Computed values

When Cr<sub>2</sub>Ta<sub>2</sub>O<sub>11</sub> [R-3m, rhombohedral] is calculated with r²SCAN+rVV10, the formation energy per atom is -2.38 eV per atom.
When Y<sub>2</sub>CClF [P321, trigonal] is calculated with r²SCAN+rVV10, the formation energy per atom is -2.25 eV per atom.
We ran DFT (PBEsol) on ZnSnF<sub>4</sub> [C2/c, monoclinic] and found that its formation energy per atom is -2.25 eV per atom.
When YbPtInGa [Pnma, orthorhombic] is calculated with DFT (r2SCAN), the formation energy per atom is -0.88 eV per atom.
When K3Sc4Zr8O8N8 [R3m] is calculated with DFT (r2SCAN), the formation energy per atom is -2.52 eV per atom.
When antiperovskite Co<sub>3</sub>InN is calculated with DFT (r2SCAN), the formation energy per atom is 0.00 eV per atom.
We ran DFT (r2SCAN) on TlY(C2O4)2·4H2O [I41/a] and found that its formation energy per atom is -1.41 eV per atom.
When ScNi<sub>3</sub> [P-4m2, tetragonal] is calculated with DFT (r2SCAN), the formation energy per atom is -0.38 eV per atom.
When Li5Ga2SbSe8 [P-42m] is calculated with r²SCAN+rVV10, the formation energy per atom is -0.93 eV per atom.
When IrB [Cmcm, orthorhombic] is calculated with DFT (r2SCAN), the formation energy per atom is -0.26 eV per atom.
We ran DFT (r2SCAN) on WSiO<sub>5</sub> [C2/c, monoclinic] and found that its formation energy per atom is -2.55 eV per atom.
When MgAs<sub>2</sub>O<sub>5</sub> [P-1, triclinic] is calculated with DFT (r2SCAN), the formation energy per atom is -1.79 eV per atom.
When Pb<sub>2</sub>(BF<sub>4</sub>)F<sub>3</sub> [P-1, triclinic] is calculated with r²SCAN+rVV10, the formation energy per atom is -2.84 eV per atom.
When Sc<sub>3</sub>Zr<sub>4</sub>CuSi<sub>5</sub>AsS<sub>5</sub> [Cmcm, orthorhombic] is calculated with DFT (r2SCAN), the formation energy per atom is -1.34 eV per atom.
When Rb<sub>3</sub>LaIrO<sub>6</sub> [R-3c, rhombohedral] is calculated with DFT (PBEsol), the formation energy per atom is -1.72 eV per atom.
When MnAl<sub>2</sub>Ge [Cmcm, orthorhombic] is calculated with DFT (r2SCAN), the formation energy per atom is -0.09 eV per atom.